compound	space group	case	method	remark	result
TaW5Mo6	Immm	neutral Mo-on-W antisite (site 2 of 3), 24-atom cell	optB88-vdW	-	N(E) within ~0.4 eV of EF 0.514 states/eV per atom
VZn2Ga	P4/mmm	point defect Va_Ga^{×}, 32 atoms per supercell	DFT-PBEsol	-	N(E) within ~0.4 eV of EF 0.439 states/eV per atom
Pu2O3	P-3m1	-	LDA+U	doubtful	N(E) within ~0.2 eV of EF 0.850 states/eV per atom; near-EF spin polarization 100 %
Pt9NiSi5	I-4m2	-	DFT-HSE06	-	N(E) within ~0.4 eV of EF 0.247 states/eV per atom